DFT results

We ran r2SCAN+rVV10 on GaAsSe [R-3m] and found that its net spin moment is 0.0 μB per atom. When Cu7Ge2 [P-62m] is calculated with r2SCAN, the net spin moment is 0.0 μB per atom.